First-principles data

r2SCAN run on Bi6WO12 in R-3 finished: lattice constant a = 10.45 angstrom, cell parameter along the c axis = 9.352 angstrom
MS-B86bl run on CsKMg2Sb2 in P4mm, neutral Cs-on-K antisite, 24-atom cell, from the pure elements (remark: doubtful: it includes the strain energy of another functional's geometry) finished: energy of formation = 0.08 eV
r2SCAN run on Fe4Pt3Pd2 in C2/m, (100) slab, 8.0 Å thick layer finished: work function Φ = 4.50 eV
PBEsol run on Ni7GaP2 in I4/mmm, (100) slab, 5.4 Å thick layer finished: E_surf = 1.97 J/m²
HSE06 run on VIr2Te6 in C2/m finished: theoretical band gap = 0.00 eV
r²SCAN+D4 run on fluorite PaO2, (311) slab, 8.1 Å thick layer finished: density of electronic states g(E) within roughly 0.2 eV on either side of the Fermi level = 1.201 states/eV per atom
PBEsol run on CdSbP in C2, (100) slab, 6.6 Å thick layer finished: E_surf = 0.61 J/m²
HSE06 run on Zr2TiVC4 in R3m (remark: doubtful: it includes the strain energy of another functional's geometry) finished: ΔE_f = -0.81 eV/atom
PBEsol run on CaNiSi2 in Cmcm, (001) surface, 3.9 Å film finished: density of electronic states g(E) within roughly 0.2 eV on either side of the Fermi level = 0.670 states/eV per atom
PBEsol run on NiAs-type NbS in P63/mmc, (10-10) surface, 11.3 Å film finished: work function Φ = 4.19 eV
PBEsol run on K2TlInO4 in P2/m, Sn on the In site, 1 out of 4 finished: substitution energy E_sub = -0.06 eV
HISS run on YGe3 in Cmcm, (110) slab, 7.8 Å thick layer finished: work function Φ = 3.23 eV
HSE06 run on Rb4NaAgLi2Te4 in I-42m finished: ΔE_mix vs. P-4m2 Rb2NaLiTe2 and P-4m2 Rb2AgLiTe2 = 2.178 meV atom⁻¹
HISS run on Cs2LiIrBr6 in P-3m1, (11-20) slab, 7.4 Å thick layer finished: E_vac − E_VBM = 6.68 eV
r2SCAN run on Co4Al5Si in C2/m, (010) surface, 4.0 Å film finished: E_surf = 2.00 J/m²
PBEsol run on MgTiPd in P4/nmm finished: density of electronic states g(E) within roughly 0.4 eV on either side of the Fermi level = 0.607 states/eV per atom
PBEsol run on Pt3Cu2In in Cmmm (remark: without LO-TO splitting) finished: highest phonon wavenumber at q = 0 (without LO–TO splitting) = 227 1/cm
MACE-MPA-0 (machine-learned potential) run on Mn2Fe2Ni3 in R3m finished: c44 = 69.62 GPa, ν_H = 0.267
r2SCAN run on chalcopyrite CuInSe2, Ni on the Cu site, 1 out of 8 finished: lattice constant a = 5.803 angstrom, cell parameter along the c axis = 11.65 angstrom, mean dopant-site bond length (CN = 4) = 2.365 angstrom, change in cell volume per atom = -0.224 %
r2SCAN run on TiAlCoCu2 in Cmcm finished: net magnetic moment μ = 0.17 μB/atom
PBEsol run on FeCo4 in I4/m, (110) surface, 4.4 Å film finished: average nearest-neighbor distance = 2.331 angstrom, vertical distance between the film's topmost and bottommost nuclei = 3.272 angstrom, min. internuclear distance = 2.300 angstrom
r2SCAN run on BiRu3O6 in R3, Fe on the Ru site (site 2 of 3), 1 out of 9 (remark: doubtful: the cells may be in different spin or electronic states, so their differences needn't come from the stated change) finished: lattice constant a = 5.430 angstrom, cell parameter along the c axis = 13.65 angstrom, change in cell volume per atom = 1.023 %
PET-MAD-S 1.6 (machine-learned potential) run on Ba7Al13 in P-3m1, In on the Al site (11-fold site), 1 out of 26 finished: substitution energy E_sub = -0.38 eV
PBEsol run on Mn3Fe4 in C2/m, (110) surface, 11.4 Å film (remark: doubtful) finished: net magnetic moment μ = 1.28 μB/atom
r2SCAN run on RbK3Na2As2 in P3m1, neutral H interstitial, 32-atom cell (remark: doubtful: the moment doesn't fit the electron count, so bands are partly filled on this k-mesh) finished: theoretical largest energy gap near the Fermi level = 0.803 eV, theoretical gap between the highest occupied and lowest unoccupied levels = 0.000 eV
PBEsol run on RbCdSbCl6 in P312 finished: Voigt–Reuss–Hill shear modulus = 5.04 GPa, aggregate Young's modulus Y (VRH) = 13.53 GPa, c11 = 28.43 GPa, c12 = 17.54 GPa, c13 = 10.66 GPa, c33 = 12.69 GPa
PBEsol run on Zn2HfSnO6 in P2_1/c finished: ΔE_f = -2.14 eV/atom
PBEsol run on CuSn2As3 in Cc, Si on the As site (site 2 of 3), 1 out of 18 finished: substitution energy E_sub = 0.51 eV
BEEF-vdW run on NbTi2Si2C5 in P3m1, N substituting for C (next to 3 Si and 1 Ti), 1 in 15 finished: density of electronic states g(E) within roughly 0.4 eV on either side of the Fermi level = 0.352 states/eV per atom
TASK run on Y2Ir3NiAl4 in P-4m2, neutral Ni interstitial, supercell of 30 atoms finished: density of electronic states g(E) within roughly 0.4 eV on either side of the Fermi level = 0.462 states/eV per atom
HSE06 run on Cu2SnCl6, Pd on the Cu site in a sheet, 1 out of 8 (remark: doubtful) finished: E_vac − E_VBM = 6.13 eV
r2SCAN run on Y5Pd4Ga in P4/mmm, (110) surface, 4.9 Å film finished: density of electronic states g(E) within roughly 0.2 eV on either side of the Fermi level = 0.720 states/eV per atom